With ωB97M-V/SMD//B3LYP-D4, we obtain for the second transition state in the aqueous cleavage of the Si-N bond of Si(SiH3)(NH2)2-NHSiH3 (a cluster model of silicon-rich nitride) by HF with H3O⁺ (3 further explicit waters, etchant at 1 mol/L, its parts already together, associative path; at this point: Si-O forms) a Si-N Wiberg bond order (bond to the leaving group) of 0.76, an intrinsic atomic orbital charge on the central Si of 1.39 e, an intrinsic atomic orbital charge on the leaving N of -1.17 e and a Si-O Wiberg bond order (forming bond) of 0.20.
Calculations on the fifth transition state in the aqueous cleavage of the Si-N bond of Si(NH2)2-NH in the ring Si(NH2)2NH(SiH2NH) (a cluster model of silicon nitride) by acid hydrolysis with H3O⁺ (3 further explicit waters, etchant at 1 mol/L, associative path; at this point: Si-N breaks) with ωB97M-V/SMD//B3LYP-D4 yield a Si-N Wiberg bond order (bond to the leaving group) of 0.21, an intrinsic atomic orbital charge on the central Si of 1.77 e and an intrinsic atomic orbital charge on the leaving N of -0.99 e.